Computed values

nitrogen substituting for oxygen in amorphous InGaZnO₄ with a low density of 5.24 g/cm³, at an O site originally bonded to Ga at 1.82 Å, Zn at 1.90 Å, In at 2.11 Å by hybrid DFT (HSE06) (remark: a learned potential made the glass; not checked against measurements, and a related check on crystals missed; one site in one model; includes a lasting rearrangement of the glass) -> reaction energy of filling the O vacancy (negative if favourable) (from ½N2, charge 0 when empty and -1 when filled, Fermi level at the conduction band minimum) 0.26 eV, reaction energy of filling the O vacancy (negative if favourable) (from ½N2, charge +2 when empty and -1 when filled, Fermi level at the conduction band minimum) -0.70 eV